Simulation summary

| crystal | space group | theory | volume per atom [Å³/atom] |
|---|---|---|---|
| Y3AgO6 | P2/m, monoclinic | rMS-RPBEl | 13.8 |